* CdAlBiTe (cadmium aluminum bismuth telluride) [R3m], (01-15) surface plane: PBEsol surface energy γ 0.5 J m-2